DFT results

Ir(C2H5)F5* + H* → IrF5* + C2H6* on Ir(111) by rev-vdW-DF2 (remark: the saddle is only one stage's, and another may be higher; DFT didn't follow the whole path; further bonds break past the saddle) -> d_TS(Ir-C), breaking bond 3.07 Å, transition-state C–H distance for the bond being formed 1.15 Å, magnitude of the imaginary frequency at the transition state in the rigid-slab approximation 118 1/cm, net Bader charge on the adsorbate in the activated complex -1.02 e, E_ZPE(TS) − E_ZPE(IS) 0.05 eV